Computed values

monoclinic hafnium dioxide (P2_1/c, #14), H(i)–N(i) complex, net spin 0 μB at charge 0 and 1 μB at charge -1 / r²SCAN (remark: one charge is never the lowest (negative U); from an extrapolated curve; such values missed their lab check) / E(q = -1, Req of q = 0) − E(q = -1, Req of q = -1) 3.12 eV / Huang–Rhys factor in charge state -1, starting from the geometry of charge state 0 81